Task: estimate the MACE-MPA-0 (machine-learned potential) result for FeRh4Zn2Sn in P4/mmm.
Answer: elastic constant C44 98.13 GPa, Poisson's ratio ν_H in the Hill approximation 0.338, longitudinal sound velocity v_l (polycrystalline) 5.090 km/s, polycrystalline shear wave velocity 2.515 km/s and elastic Debye temperature θ_D 344.5 K

Task: estimate the MACE-MPA-0 (machine-learned potential) result for MgCdZn2O4 in R3m.
Answer: elastic constant C44 24.77 GPa, Poisson's ratio ν_H in the Hill approximation 0.361, longitudinal sound velocity v_l (polycrystalline) 5.389 km/s, polycrystalline shear wave velocity 2.513 km/s and elastic Debye temperature θ_D 354.6 K

Q: What does MACE-MPA-0 (machine-learned potential) give for Ni2AgIn2 in No. 156?
A: The elastic constant C44 is 34.56 GPa, the Poisson's ratio ν_H in the Hill approximation is 0.325, the longitudinal sound velocity v_l (polycrystalline) is 3.946 km/s, the polycrystalline shear wave velocity is 2.008 km/s and the elastic Debye temperature θ_D is 257.3 K.

Q: What does PET-MAD-S 1.6 (machine-learned potential) give for Sc2Ru4GaSn in No. 123?
A: The elastic constant C44 is 73.02 GPa, the Poisson's ratio ν_H in the Hill approximation is 0.307, the longitudinal sound velocity v_l (polycrystalline) is 5.317 km/s, the polycrystalline shear wave velocity is 2.804 km/s and the elastic Debye temperature θ_D is 374.6 K.

Task: estimate the PET-OMAD-S (machine-learned potential) result for Cd2HgTe3 in No. 156.
Answer: elastic constant C44 10.24 GPa, Poisson's ratio ν_H in the Hill approximation 0.363, longitudinal sound velocity v_l (polycrystalline) 2.930 km/s, polycrystalline shear wave velocity 1.358 km/s and elastic Debye temperature θ_D 140.0 K

Q: What does GGA-PBEsol give for Ba4Au2BiP in No. 47?
A: The elastic constant C44 is 19.43 GPa, the Poisson's ratio ν_H in the Hill approximation is 0.268, the longitudinal sound velocity v_l (polycrystalline) is 2.948 km/s, the polycrystalline shear wave velocity is 1.660 km/s and the elastic Debye temperature θ_D is 174.2 K.

Task: estimate the MACE-MPA-0+D3(BJ) (machine-learned potential) result for K2HgTiSe4 in No. 121.
Answer: elastic constant C44 8.34 GPa, Poisson's ratio ν_H in the Hill approximation 0.310, longitudinal sound velocity v_l (polycrystalline) 2.816 km/s, polycrystalline shear wave velocity 1.476 km/s and elastic Debye temperature θ_D 164.2 K

Q: What does MACE-MPA-0 (machine-learned potential) give for WPd6Ga in No. 123?
A: The elastic constant C44 is 96.12 GPa, the Poisson's ratio ν_H in the Hill approximation is 0.310, the longitudinal sound velocity v_l (polycrystalline) is 4.842 km/s, the polycrystalline shear wave velocity is 2.542 km/s and the elastic Debye temperature θ_D is 341.8 K.